Relaxed structures from a DFT study of interstitial H near the interface of pseudomorphic Si on Si0.75Ge0.25(001)

They can include metastable forms and reference structures, such as a clean host or a free molecule. Learned potentials proposed many of the starting structures, and made any amorphous part.

A periodic cell (Ge30HSi210, charge +1), relaxed in HSE06:
241
Lattice="12.287 0 0 0 12.287 0 0 0 32.6992" pbc="T T T"
Si 7.99 0.603 0.68
Si 11.673 1.873 0.685
Si 3.067 3.06 0.704
Si 6.742 4.328 0.683
Ge 10.441 5.527 0.708
Si 1.849 6.747 0.702
Si 5.521 8 0.701
Ge 9.206 9.22 0.708
Ge 0.637 10.404 0.684
Si 4.312 11.672 0.709
Si 2.432 4.896 2.042
Si 6.167 6.167 2.038
Ge 0.017 0.027 2.07
Si 3.698 1.226 2.062
Ge 7.381 2.466 2.065
Si 11.075 3.668 2.088
Si 9.845 7.378 2.105
Si 1.246 8.558 2.092
Si 4.905 9.829 2.072
Si 8.552 11.082 2.072
Si 1.888 0.615 3.438
Si 5.523 1.812 3.434
Si 9.254 3.059 3.448
Si 0.613 4.316 3.432
Ge 4.292 5.548 3.411
Si 7.989 6.774 3.41
Si 11.694 7.968 3.45
Si 3.072 9.222 3.441
Si 6.734 10.451 3.435
Ge 10.405 11.678 3.47
Si 6.148 0.004 4.803
Ge 1.23 2.457 4.829
Ge 4.92 3.66 4.84
Ge 8.619 4.925 4.816
Si 0.012 6.135 4.818
Si 3.648 7.388 4.804
Si 7.368 8.598 4.751
Si 11.083 9.801 4.79
Si 2.496 11.078 4.788
Si 9.817 1.261 4.857
Si 7.965 0.656 6.171
Si 11.652 1.841 6.221
Si 3.065 3.077 6.239
Si 6.777 4.291 6.216
Si 10.489 5.515 6.203
Si 1.844 6.745 6.179
Ge 5.535 7.959 6.157
Ge 9.227 9.166 6.153
Ge 0.632 10.467 6.178
Si 4.305 11.727 6.156
Si 1.225 8.577 7.527
Ge 4.932 9.878 7.543
Ge 8.633 11.089 7.547
Si 0.006 0.032 7.59
Si 3.695 1.238 7.567
Si 7.377 2.465 7.567
Si 11.078 3.683 7.575
Si 2.457 4.922 7.566
Si 6.145 6.109 7.565
Si 9.825 7.316 7.557
Si 1.857 0.637 8.929
Si 5.532 1.873 8.919
Si 9.233 3.047 8.915
Si 0.63 4.305 8.938
Si 4.309 5.494 8.915
Si 7.989 6.711 8.897
Ge 11.668 7.991 8.94
Ge 3.036 9.233 8.937
Si 6.784 10.474 8.919
Si 10.48 11.687 8.961
Si 8.609 4.886 10.246
Ge 6.179 0.031 10.311
Si 9.829 1.224 10.298
Si 1.269 2.476 10.289
Si 4.907 3.684 10.305
Si 0.039 6.133 10.309
Ge 3.693 7.327 10.328
Ge 7.421 8.608 10.27
Si 11.065 9.859 10.338
Si 2.4 11.09 10.306
Si 6.799 4.248 11.614
Si 8.03 0.636 11.712
Ge 11.703 1.809 11.67
Si 3.079 3.07 11.686
Ge 10.433 5.559 11.656
Si 1.828 6.747 11.719
Si 5.559 8.015 11.657
Si 9.236 9.259 11.701
Si 0.616 10.444 11.693
Ge 4.261 11.686 11.684
Si 6.468 6.224 12.841
Si 2.385 4.88 13.047
Si 9.834 7.424 13.045
Si 1.255 8.613 13.041
Si 3.633 1.242 13.07
Si 7.391 2.471 13.055
Ge 11.034 3.68 13.09
Ge 4.933 9.813 13.114
Si 8.615 11.078 13.072
Si 0.008 12.244 13.084
H 5.235 5.793 13.759
Si 1.836 0.571 14.435
Ge 5.515 1.837 14.431
Ge 11.682 8.031 14.432
Si 10.45 11.662 14.432
Si 9.169 3.092 14.457
Si 0.604 4.278 14.455
Si 8.06 6.793 14.465
Si 3.043 9.196 14.459
Si 6.803 10.464 14.464
Si 3.986 5.424 14.675
Ge 9.801 1.224 15.822
Ge 1.226 2.424 15.834
Si 8.586 4.921 15.817
Ge 0 6.128 15.843
Si 7.374 8.615 15.812
Si 11.041 9.865 15.835
Si 2.448 11.041 15.813
Si 6.136 12.264 15.835
Si 4.903 3.646 15.895
Si 3.643 7.41 15.877
Si 7.945 0.599 17.207
Si 11.65 1.839 17.224
Si 3.068 3.052 17.241
Si 6.754 4.321 17.191
Si 10.406 5.515 17.205
Si 1.837 6.763 17.247
Si 5.538 7.985 17.176
Si 9.209 9.215 17.182
Si 0.604 10.453 17.18
Si 4.285 11.657 17.172
Si 7.358 2.46 18.538
Si 6.135 6.151 18.547
Si 9.817 7.374 18.54
Si 4.906 9.825 18.532
Si 8.584 11.048 18.546
Si 3.683 1.199 18.557
Si 11.039 3.684 18.557
Si 2.455 4.908 18.571
Si 1.21 8.62 18.557
Si 12.277 12.28 18.551
Si 1.832 0.605 19.902
Si 5.523 1.84 19.897
Si 9.198 3.066 19.899
Si 0.599 4.3 19.903
Si 4.299 5.53 19.906
Si 7.978 6.762 19.896
Si 11.657 7.986 19.897
Si 3.066 9.217 19.893
Si 6.744 10.435 19.894
Si 10.43 11.663 19.894
Si 9.818 1.221 21.244
Si 1.219 2.454 21.246
Si 4.909 3.682 21.249
Si 8.589 4.914 21.244
Si 12.277 6.145 21.248
Si 3.677 7.375 21.247
Si 7.36 8.599 21.249
Si 11.044 9.826 21.249
Si 6.139 12.283 21.244
Si 2.452 11.054 21.25
Si 7.98 0.607 22.596
Si 11.662 1.839 22.592
Si 3.062 3.072 22.593
Si 6.751 4.297 22.597
Si 10.434 5.527 22.593
Si 1.834 6.759 22.595
Si 5.52 7.985 22.598
Si 9.204 9.212 22.598
Si 0.605 10.439 22.594
Si 4.295 11.673 22.595
Si 3.679 1.229 23.942
Si 7.367 2.453 23.942
Si 11.051 3.683 23.942
Si 2.45 4.915 23.942
Si 6.136 6.141 23.944
Si 9.822 7.368 23.944
Si 1.22 8.6 23.945
Si 4.909 9.83 23.944
Si 8.594 11.056 23.948
Si 12.28 12.285 23.943
Si 1.836 0.615 25.29
Si 5.523 1.841 25.29
Si 9.21 3.067 25.292
Si 0.607 4.3 25.291
Si 4.293 5.527 25.291
Si 7.981 6.753 25.293
Si 11.665 7.984 25.293
Si 3.065 9.217 25.29
Si 6.751 10.441 25.294
Si 10.439 11.671 25.295
Si 9.826 1.228 26.645
Si 1.224 2.459 26.641
Si 4.91 3.684 26.638
Si 8.594 4.909 26.641
Si 12.281 6.142 26.642
Si 3.681 7.372 26.636
Si 7.37 8.598 26.64
Si 11.055 9.828 26.642
Si 2.453 11.061 26.639
Si 6.137 12.286 26.641
Si 7.979 0.613 27.989
Si 11.671 1.846 27.993
Si 3.07 3.072 27.988
Si 6.75 4.295 27.99
Si 10.437 5.523 27.989
Si 1.84 6.759 27.986
Si 5.525 7.982 27.983
Si 9.211 9.215 27.991
Si 0.613 10.444 27.987
Si 4.294 11.673 27.991
Si 0.004 0.001 29.336
Si 3.684 1.232 29.341
Si 7.364 2.453 29.341
Si 11.056 3.687 29.346
Si 2.458 4.918 29.335
Si 6.133 6.139 29.335
Si 9.822 7.367 29.334
Si 1.231 8.603 29.336
Si 4.916 9.825 29.329
Si 8.598 11.06 29.34
Si 1.844 0.615 30.69
Si 5.524 1.843 30.698
Si 9.207 3.067 30.689
Si 0.621 4.304 30.687
Si 4.294 5.53 30.694
Si 7.974 6.757 30.679
Si 11.67 7.981 30.672
Si 3.082 9.209 30.684
Si 6.752 10.444 30.683
Si 10.447 11.68 30.681
Si 9.834 1.229 32.044
Si 1.232 2.461 32.038
Si 4.902 3.688 32.048
Si 8.573 4.911 32.022
Si 0.021 6.155 32.029
Si 7.342 8.594 32.026
Si 11.056 9.825 32.004
Si 2.499 11.062 32.024
Si 6.144 12.283 32.042
Si 3.685 7.372 32.051

A periodic cell (Ge30HSi210, charge +1), relaxed in HSE06:
241
Lattice="12.287 0 0 0 12.287 0 0 0 32.6992" pbc="T T T"
Si 7.993 0.609 0.679
Si 11.676 1.877 0.684
Si 3.071 3.064 0.704
Si 6.746 4.332 0.682
Ge 10.445 5.53 0.707
Si 1.853 6.751 0.701
Si 5.526 8.004 0.699
Ge 9.21 9.225 0.707
Ge 0.641 10.408 0.683
Si 4.315 11.677 0.708
Si 2.433 4.899 2.042
Si 6.169 6.171 2.036
Ge 0.019 0.03 2.07
Si 3.699 1.231 2.062
Ge 7.383 2.47 2.065
Si 11.076 3.67 2.088
Si 9.848 7.381 2.103
Si 1.249 8.561 2.091
Si 4.908 9.833 2.07
Si 8.554 11.085 2.071
Si 1.889 0.619 3.439
Si 5.526 1.815 3.433
Si 9.255 3.06 3.449
Si 0.614 4.318 3.43
Ge 4.294 5.55 3.408
Si 7.991 6.776 3.408
Si 11.696 7.969 3.448
Si 3.076 9.222 3.437
Si 6.737 10.452 3.434
Ge 10.407 11.679 3.47
Si 7.37 8.597 4.75
Si 6.151 0.006 4.802
Ge 1.227 2.46 4.832
Ge 4.92 3.661 4.839
Ge 8.619 4.926 4.816
Si 0.01 6.135 4.817
Si 3.65 7.388 4.802
Si 11.083 9.801 4.789
Si 2.499 11.078 4.783
Si 9.816 1.259 4.858
Si 7.967 0.649 6.175
Si 11.647 1.845 6.225
Si 3.064 3.078 6.238
Si 6.776 4.293 6.216
Si 10.487 5.516 6.205
Si 1.845 6.741 6.174
Ge 5.537 7.955 6.154
Ge 9.228 9.162 6.153
Ge 0.637 10.463 6.171
Si 4.308 11.726 6.152
Si 1.224 8.572 7.519
Ge 4.934 9.875 7.538
Si 0.012 0.029 7.58
Si 3.695 1.237 7.562
Si 7.38 2.464 7.563
Si 11.067 3.687 7.583
Si 2.457 4.922 7.566
Si 6.144 6.107 7.568
Si 9.819 7.313 7.563
Ge 8.629 11.078 7.552
Si 1.857 0.638 8.924
Si 5.535 1.872 8.908
Si 9.217 3.06 8.93
Si 0.626 4.308 8.936
Si 4.306 5.495 8.919
Si 7.983 6.708 8.908
Ge 11.67 7.987 8.937
Ge 3.039 9.218 8.924
Si 6.783 10.445 8.928
Si 10.49 11.675 8.947
Ge 6.186 0.025 10.288
Si 9.852 1.219 10.271
Si 1.269 2.479 10.285
Si 4.919 3.678 10.299
Si 8.573 4.89 10.28
Si 0.033 6.131 10.312
Ge 3.697 7.331 10.333
Ge 7.392 8.58 10.303
Si 11.064 9.852 10.337
Si 2.389 11.074 10.281
Ge 4.266 11.647 11.644
Si 8.064 0.604 11.669
Ge 11.706 1.815 11.668
Si 3.08 3.1 11.668
Si 6.748 4.301 11.662
Ge 10.421 5.563 11.654
Si 1.83 6.738 11.713
Si 5.556 7.938 11.708
Si 9.233 9.241 11.694
Si 0.618 10.438 11.69
Si 3.586 1.215 12.997
Si 7.472 2.474 12.972
Si 1.252 8.605 13.038
Ge 11.059 3.698 13.088
Si 2.461 4.912 13.066
Si 6.168 6.12 13.074
Si 9.797 7.408 13.054
Ge 4.929 9.788 13.096
Si 8.627 11.064 13.063
Si 0.014 12.247 13.076
Ge 5.642 1.498 14.167
Si 1.837 0.58 14.439
Si 0.647 4.311 14.434
Si 4.282 5.608 14.413
Si 7.992 6.762 14.434
Ge 11.665 8.027 14.419
Si 6.819 10.406 14.444
Si 10.459 11.66 14.426
Si 9.19 3.098 14.46
Si 3.041 9.212 14.457
H 5.296 2.79 15.174
Ge 9.823 1.228 15.811
Ge 1.235 2.455 15.814
Si 8.599 4.941 15.806
Ge 0.018 6.141 15.835
Si 3.681 7.408 15.824
Si 7.397 8.582 15.814
Si 11.052 9.866 15.829
Si 2.45 11.051 15.807
Si 6.175 12.177 15.855
Si 4.828 4.007 16.037
Si 7.969 0.615 17.201
Si 11.668 1.854 17.217
Si 6.805 4.373 17.238
Si 10.423 5.527 17.194
Si 1.874 6.782 17.209
Si 5.538 8.013 17.166
Si 9.22 9.225 17.177
Si 0.61 10.464 17.176
Si 4.28 11.669 17.169
Si 3.047 3.098 17.255
Si 0.003 0.008 18.544
Si 3.706 1.232 18.543
Si 7.362 2.469 18.542
Si 9.833 7.386 18.535
Si 1.233 8.627 18.538
Si 4.915 9.843 18.535
Si 8.596 11.059 18.543
Si 11.049 3.699 18.55
Si 2.447 4.952 18.584
Si 6.149 6.204 18.57
Si 1.848 0.627 19.887
Si 5.532 1.856 19.903
Si 9.209 3.079 19.895
Si 0.598 4.321 19.91
Si 4.308 5.551 19.91
Si 8 6.792 19.909
Si 11.677 8 19.885
Si 3.074 9.233 19.89
Si 6.755 10.455 19.893
Si 10.443 11.68 19.889
Si 6.149 0.01 21.246
Si 9.828 1.236 21.241
Si 1.231 2.47 21.24
Si 4.918 3.701 21.25
Si 8.599 4.929 21.241
Si 3.686 7.395 21.25
Si 11.059 9.84 21.24
Si 2.464 11.075 21.242
Si 12.282 6.166 21.251
Si 7.374 8.624 21.256
Si 7.99 0.623 22.595
Si 11.674 1.853 22.588
Si 3.071 3.087 22.592
Si 6.762 4.313 22.596
Si 10.441 5.543 22.594
Si 1.843 6.775 22.596
Si 5.53 8.002 22.598
Si 9.22 9.232 22.599
Si 0.616 10.458 22.587
Si 4.303 11.688 22.593
Si 0.001 0.012 23.94
Si 3.688 1.243 23.941
Si 7.376 2.467 23.942
Si 11.06 3.697 23.939
Si 2.458 4.929 23.941
Si 6.145 6.156 23.944
Si 9.829 7.384 23.944
Si 1.229 8.617 23.942
Si 4.917 9.845 23.944
Si 8.606 11.072 23.949
Si 1.844 0.628 25.288
Si 5.532 1.853 25.289
Si 9.219 3.08 25.29
Si 0.616 4.313 25.29
Si 4.302 5.54 25.289
Si 7.989 6.767 25.293
Si 11.674 7.998 25.291
Si 3.073 9.23 25.29
Si 6.76 10.455 25.293
Si 10.449 11.686 25.295
Si 6.144 0.011 26.64
Si 9.834 1.241 26.645
Si 1.232 2.471 26.64
Si 4.917 3.696 26.637
Si 8.602 4.921 26.64
Si 0.001 6.155 26.64
Si 3.687 7.384 26.635
Si 7.376 8.61 26.64
Si 11.061 9.841 26.642
Si 2.46 11.073 26.638
Si 7.986 0.623 27.988
Si 11.679 1.856 27.992
Si 3.077 3.083 27.987
Si 6.758 4.305 27.988
Si 10.444 5.534 27.988
Si 1.847 6.769 27.985
Si 5.532 7.992 27.982
Si 9.218 9.226 27.99
Si 0.62 10.455 27.987
Si 4.301 11.684 27.989
Si 0.009 0.01 29.335
Si 3.69 1.241 29.34
Si 7.37 2.462 29.34
Si 11.062 3.696 29.345
Si 2.463 4.927 29.334
Si 6.139 6.148 29.334
Si 9.828 7.377 29.332
Si 1.237 8.613 29.335
Si 4.921 9.834 29.329
Si 8.603 11.07 29.339
Si 1.85 0.622 30.689
Si 5.529 1.851 30.697
Si 9.213 3.074 30.687
Si 0.627 4.312 30.686
Si 4.3 5.538 30.693
Si 7.979 6.765 30.677
Si 11.676 7.988 30.672
Si 3.087 9.217 30.684
Si 6.757 10.452 30.683
Si 10.452 11.688 30.68
Si 6.147 0.003 32.042
Si 9.837 1.236 32.043
Si 1.236 2.467 32.038
Si 4.906 3.694 32.047
Si 8.577 4.918 32.02
Si 0.025 6.161 32.028
Si 3.689 7.378 32.05
Si 7.346 8.6 32.024
Si 11.06 9.832 32.003
Si 2.503 11.068 32.023

A periodic cell (Ge30HSi210, net moment 1 μB), relaxed in HSE06:
241
Lattice="12.287 0 0 0 12.287 0 0 0 32.6992" pbc="T T T"
Si 7.992 0.604 0.682
Si 11.675 1.873 0.686
Si 3.069 3.06 0.705
Si 6.744 4.328 0.684
Ge 10.444 5.528 0.708
Si 1.851 6.747 0.703
Si 5.523 8 0.702
Ge 9.208 9.22 0.709
Ge 0.639 10.404 0.685
Si 4.314 11.671 0.709
Si 2.436 4.897 2.044
Si 6.17 6.168 2.04
Ge 0.02 0.028 2.071
Si 3.702 1.226 2.062
Ge 7.385 2.467 2.067
Si 11.08 3.671 2.088
Si 9.848 7.379 2.107
Si 1.25 8.559 2.094
Si 4.908 9.83 2.074
Si 8.555 11.082 2.074
Si 1.894 0.615 3.438
Si 5.527 1.813 3.436
Si 9.259 3.063 3.447
Si 0.618 4.317 3.433
Ge 4.295 5.549 3.414
Si 7.992 6.775 3.413
Si 3.075 9.222 3.444
Si 6.737 10.451 3.438
Si 11.698 7.969 3.452
Ge 10.409 11.679 3.473
Si 6.153 0.006 4.806
Ge 1.239 2.457 4.829
Ge 4.926 3.661 4.845
Ge 8.624 4.926 4.82
Si 0.017 6.136 4.821
Si 3.653 7.389 4.809
Si 7.372 8.598 4.755
Si 11.088 9.802 4.794
Si 2.499 11.079 4.79
Si 9.824 1.266 4.855
Si 7.973 0.662 6.168
Si 11.663 1.841 6.218
Si 3.07 3.079 6.244
Si 6.782 4.294 6.221
Si 10.496 5.516 6.206
Si 1.85 6.745 6.184
Ge 5.54 7.96 6.162
Ge 9.232 9.167 6.157
Ge 0.637 10.466 6.183
Si 4.309 11.729 6.159
Si 1.232 8.577 7.534
Ge 4.938 9.882 7.547
Ge 8.642 11.099 7.541
Si 0.013 0.034 7.593
Si 3.701 1.24 7.572
Si 7.385 2.466 7.568
Si 11.091 3.681 7.571
Si 2.465 4.924 7.573
Si 6.151 6.11 7.572
Si 9.828 7.316 7.562
Si 1.862 0.64 8.934
Si 5.538 1.879 8.923
Si 9.249 3.049 8.907
Si 0.637 4.306 8.943
Si 4.316 5.496 8.925
Si 7.995 6.713 8.905
Ge 11.674 7.988 8.947
Ge 3.045 9.229 8.946
Si 6.797 10.484 8.911
Si 10.486 11.688 8.963
Si 8.615 4.878 10.244
Ge 6.182 0.033 10.311
Si 9.832 1.226 10.298
Si 1.274 2.477 10.296
Si 4.918 3.686 10.315
Si 0.045 6.13 10.32
Ge 3.708 7.329 10.343
Ge 7.423 8.622 10.263
Si 11.069 9.859 10.343
Si 2.407 11.091 10.309
Si 6.816 4.26 11.61
Si 8.033 0.638 11.714
Ge 11.702 1.813 11.674
Si 3.081 3.081 11.692
Ge 10.43 5.559 11.66
Si 1.838 6.74 11.726
Si 5.591 8.007 11.655
Si 9.238 9.256 11.701
Si 0.623 10.441 11.696
Ge 4.268 11.685 11.691
Si 6.499 6.223 12.822
Si 7.38 2.473 13.049
Si 1.272 8.611 13.043
Si 3.633 1.245 13.071
Ge 11.022 3.68 13.099
Si 2.381 4.878 13.068
Si 9.838 7.424 13.051
Ge 4.941 9.8 13.109
Si 8.616 11.077 13.07
Si 0.009 12.243 13.084
H 5.229 5.811 13.758
Si 1.836 0.571 14.437
Ge 5.51 1.845 14.437
Si 0.6 4.277 14.449
Si 8.066 6.792 14.446
Ge 11.694 8.032 14.425
Si 10.449 11.662 14.432
Si 9.151 3.093 14.454
Si 3.056 9.191 14.464
Si 6.803 10.46 14.464
Si 3.946 5.417 14.706
Ge 9.794 1.227 15.818
Ge 1.225 2.427 15.832
Si 8.576 4.927 15.813
Ge 0.004 6.128 15.841
Si 7.372 8.603 15.805
Si 11.042 9.862 15.831
Si 2.447 11.037 15.81
Si 6.131 12.262 15.83
Si 4.879 3.652 15.897
Si 3.626 7.395 15.883
Si 7.939 0.598 17.204
Si 11.647 1.838 17.219
Si 3.068 3.044 17.243
Si 6.744 4.318 17.18
Si 10.402 5.515 17.195
Si 5.527 7.983 17.165
Si 9.204 9.212 17.174
Si 0.601 10.451 17.18
Si 4.281 11.655 17.172
Si 1.831 6.771 17.252
Si 7.35 2.462 18.532
Si 6.127 6.149 18.537
Si 9.811 7.372 18.535
Si 4.899 9.819 18.528
Si 8.579 11.045 18.54
Si 12.272 12.279 18.549
Si 3.67 1.192 18.562
Si 11.035 3.685 18.551
Si 2.449 4.907 18.563
Si 1.193 8.619 18.565
Si 1.824 0.598 19.907
Si 5.516 1.837 19.893
Si 9.192 3.066 19.892
Si 0.596 4.3 19.899
Si 4.292 5.528 19.9
Si 7.97 6.761 19.888
Si 11.643 7.989 19.902
Si 3.056 9.215 19.892
Si 6.737 10.433 19.889
Si 10.424 11.662 19.89
Si 9.813 1.221 21.239
Si 1.214 2.453 21.243
Si 4.904 3.681 21.243
Si 8.584 4.914 21.238
Si 12.271 6.144 21.244
Si 3.672 7.372 21.242
Si 7.354 8.597 21.245
Si 6.134 12.281 21.24
Si 11.033 9.826 21.252
Si 2.444 11.049 21.252
Si 7.975 0.606 22.592
Si 11.658 1.838 22.589
Si 3.058 3.071 22.59
Si 6.747 4.296 22.592
Si 10.428 5.526 22.59
Si 1.829 6.757 22.591
Si 5.514 7.984 22.593
Si 9.194 9.213 22.599
Si 0.597 10.435 22.595
Si 4.29 11.672 22.591
Si 3.676 1.229 23.939
Si 7.364 2.452 23.939
Si 11.046 3.683 23.939
Si 2.446 4.914 23.939
Si 6.132 6.14 23.941
Si 9.817 7.367 23.942
Si 1.215 8.597 23.945
Si 4.905 9.829 23.941
Si 8.588 11.056 23.948
Si 12.275 12.284 23.941
Si 1.833 0.615 25.288
Si 5.52 1.841 25.288
Si 9.206 3.066 25.29
Si 0.604 4.299 25.288
Si 4.29 5.527 25.288
Si 7.977 6.752 25.291
Si 11.66 7.982 25.293
Si 3.062 9.216 25.288
Si 6.746 10.441 25.294
Si 10.435 11.671 25.294
Si 6.134 -0.001 26.64
Si 9.823 1.228 26.644
Si 1.222 2.459 26.639
Si 4.908 3.684 26.636
Si 8.591 4.908 26.64
Si 12.278 6.141 26.642
Si 3.679 7.372 26.634
Si 7.367 8.597 26.639
Si 11.052 9.828 26.641
Si 2.451 11.06 26.637
Si 7.977 0.612 27.989
Si 11.669 1.845 27.992
Si 3.068 3.072 27.987
Si 6.748 4.295 27.989
Si 10.435 5.522 27.989
Si 1.839 6.759 27.985
Si 5.524 7.981 27.982
Si 9.21 9.215 27.989
Si 0.612 10.444 27.986
Si 4.292 11.674 27.99
Si 0.003 0.001 29.336
Si 3.683 1.232 29.341
Si 7.364 2.453 29.341
Si 11.055 3.686 29.346
Si 2.458 4.918 29.334
Si 6.133 6.139 29.335
Si 9.822 7.367 29.333
Si 1.231 8.604 29.335
Si 4.915 9.825 29.329
Si 8.598 11.06 29.339
Si 1.844 0.615 30.69
Si 5.524 1.843 30.699
Si 9.207 3.067 30.689
Si 0.621 4.305 30.687
Si 4.294 5.53 30.694
Si 7.974 6.758 30.679
Si 11.671 7.981 30.672
Si 3.082 9.209 30.684
Si 6.752 10.444 30.683
Si 10.447 11.68 30.681
Si 9.835 1.23 32.044
Si 1.234 2.461 32.039
Si 4.903 3.688 32.049
Si 8.575 4.912 32.023
Si 0.023 6.156 32.029
Si 7.343 8.594 32.027
Si 11.057 9.826 32.004
Si 2.5 11.062 32.024
Si 6.146 12.283 32.043
Si 3.686 7.373 32.052
